First-principles data

hydroxylated (101) surface of α-cristobalite SiO2 with 4.9 single silanol groups nm⁻², etch step (*O)3Si(OH) + H2O(g) → (*O)2Si(OH)2 + *OH (H2O breaking the Si-O back bond), A = 1.63 nm² per surface cell by transition-state theory on r²SCAN+rVV10 (remark: this method missed its lab check on barriers) => log10 of the rate per vacant site in s⁻¹ for barrier crossing from the gas phase, 1 Torr and 250 °C -7.5, log10 of the rate per vacant site in s⁻¹ for barrier crossing from the gas phase, 1 Torr and 600 °C -3.8, base-10 logarithm of the forward rate constant in s⁻¹ at 25 °C, with the adsorbed state as the initial state -14.4, base-10 logarithm of the forward rate constant in s⁻¹ at 250 °C, with the adsorbed state as the initial state -3.0, base-10 logarithm of the forward rate constant in s⁻¹ at 600 °C, with the adsorbed state as the initial state 3.1